Within GGA-PBE, Hf₂SnSiO₈ (space group P-1) is found to have a cell volume per atom of 10.6 Å3/atom.
Within GGA-PBE, a neutral O-site vacancy in YAuO₂ (space group P6₃/mmc) (referenced to the elemental phases, 32 atoms per supercell, biaxial ε∥ = -1.5% in (0001)) is found to have an E_f of 3.62 eV.